DFT results

- N_O defect in a-In-Ga-O (In/Ga = 1/1), O site with Ga–O = 1.83 Å and In–O = 2.11, 2.16 Å before defect formation: DFT-HSE06 (remark: a learned potential made the glass; not checked against measurements, and a related check on crystals missed; a single hole may be bound too weakly; one site in one model) trap depth E_c − E_t (+1/0) 0.84 eV, trap depth E_c − E_t (0/−1) 0.73 eV, trap level E_t − E_v (+1/0) 1.71 eV, trap level E_t − E_v (0/−1) 1.82 eV